According to TASK, Bi2SeO6 (Ccce, No. 68) has an onset of the high-absorption region (α ≥ 10/μm) of 4.423 eV, a reflectivity R(λ = 589 nm) of 13.80 %, an optical constant n at 589 nm of 2.182, an imaginary part of the refractive index at 589 nm of 0.000, an optical constant n at 193 nm of 2.367 and an imaginary part of the refractive index at 193 nm of 1.424.
At the PET-OMat-S (machine-learned potential) level, MgPb3Sn2S6 (P3m1) shows a lowest q = 0 optical phonon frequency ν_opt (minus sign if imaginary) of 27.71 cm-1.